Compound & System & Functional & Remark & Result \\
\hline
amorphous indium gallium zinc oxide with an atomic ratio of In:Ga:Zn = 5:1:6 & In atom (bonded to 5 O at 2.08 to 2.19 Å) (the higher in coupling of 2 such), pristine, quenched model 6 & r²SCAN with semicore states & such values missed their lab check, which had only other elements; a learned potential made the glass & ¹¹⁵In quadrupolar coupling constant C_Q 191 MHz \\
amorphous In-Ga-Zn oxide (In:Ga:Zn = 2:3:1) & In atom (bonded to 4 O and 2 H; to 6 O without the defect; 1.91 Å from the defect) at an O vacancy holding two H (charge 0; as two H on metals; the missing O was bonded to 1 In and 2 Ga; nearest metals Ga at 2.0 Å, In at 2.1 Å, Ga at 2.5 Å, In at 3.0 Å and Ga at 3.4 Å) & LAK on r²SCAN geometries & such values missed their lab check, which had only other elements; a learned potential made the glass & ¹¹⁵In quadrupolar coupling constant C_Q 347 MHz \\
amorphous In-Ga-Zn oxide (In:Ga:Zn = 3:2:1) & In atom (bonded to 5 O; 3.90 Å from the defect) at an O vacancy holding one H (charge -1; as H on metal; the missing O was bonded to 2 In and 1 Ga; nearest metals Ga at 1.9 Å, In at 2.3 Å, In at 2.3 Å, In at 3.3 Å and In at 3.5 Å) & r2SCAN meta-GGA & such values missed their lab check, which had only other elements; a learned potential made the glass; it may ionize in a larger cell; metals trap two of the electrons, and in HSE06 such forms are almost never as stable as charge +1 & ¹¹⁵In quadrupolar coupling constant C_Q 217 MHz; asymmetry parameter of the nuclear quadrupole interaction 0.74 \\
amorphous InZnO_x (In/Zn = 1/5) & In atom (bonded to 5 O; 2.94 Å from the defect) at an O vacancy (charge +2; the missing O was bonded to 2 In and 2 Zn; nearest metals Zn at 2.3 Å, Zn at 2.4 Å, In at 2.4 Å, In at 2.7 Å and Zn at 2.9 Å) & HSE06 on r²SCAN geometries & such values missed their lab check, which had only other elements; a learned potential made the glass & ¹¹⁵In quadrupolar coupling constant C_Q 309 MHz \\
amorphous indium gallium zinc oxide with an atomic ratio of In:Ga:Zn = 4:2:3 & In atom (with a share of the trapped electrons; neighbours O at 2.09, 2.16 and 2.17 Å; nearest metal In at 2.82 Å; 1.73 Å from the defect) at an O vacancy holding one H (charge -1; as H on metal; the missing O was bonded to 2 In and 2 Zn; nearest metals In at 1.7 Å, In at 2.1 Å, Zn at 2.3 Å, Zn at 2.3 Å and In at 3.2 Å) & r2SCAN meta-GGA & such values missed their lab check, which had only other elements; a learned potential made the glass; metals trap two of the electrons, and in HSE06 such forms are almost never as stable as charge +1 & ¹¹⁵In quadrupolar coupling constant C_Q -216 MHz; asymmetry parameter of the nuclear quadrupole interaction 0.35 \\
amorphous InGaO_x (In/Ga = 1/1) & In atom (bonded to 6 O; 3.89 Å from the defect) at an O vacancy with one H 2.5 Å away (charge -1; as H on metal; the missing O was bonded to 3 In; the metals nearest to the vacant site are In at 1.6 Å, In at 1.9 Å, In at 2.2 Å, Ga at 3.2 Å and In at 3.5 Å) & HSE06 on r²SCAN geometries & such values missed their lab check, which had only other elements; a learned potential made the glass; metals trap two of the electrons, and in HSE06 such forms are almost never as stable as charge +1 & ¹¹⁵In quadrupolar coupling constant C_Q -180 MHz \\
amorphous indium gallium zinc oxide with an atomic ratio of In:Ga:Zn = 3:1:1 & In atom (bonded to 6 O; 3.58 Å from the defect) at interstitial H (charge -1; as a hydroxyl; nearest metals Zn at 2.4 Å, In at 2.6 Å, Ga at 2.6 Å, In at 2.7 Å and In at 2.9 Å) & r2SCAN meta-GGA & such values missed their lab check, which had only other elements; a learned potential made the glass; metals trap two of the electrons, and in HSE06 such forms are almost never as stable as charge +1; includes a lasting rearrangement of the glass & ¹¹⁵In quadrupolar coupling constant C_Q -199 MHz; asymmetry parameter of the nuclear quadrupole interaction 0.17 \\
amorphous InGaO_x (In/Ga = 3/1) & In atom (bonded to 5 O at 2.07 to 2.21 Å), pristine, quenched model 5 & r²SCAN with semicore states & such values missed their lab check, which had only other elements; a learned potential made the glass; the sign means little, as η is near 1 & ¹¹⁵In quadrupolar coupling constant C_Q 265 MHz \\